Computed values

Cu2NiAsS4(100) surface (I-42m, no. 121), film thickness 13.0 Å
functional: DFT-PBEsol
theoretical band gap: 0.00 eV